GeS2 [I-42d], (100) biaxial strain, ε∥ = +2%, ε⊥ = 0 by r²SCAN (remark: doubtful) => reciprocal of the direction-averaged inverse hole effective mass 1.396 m₀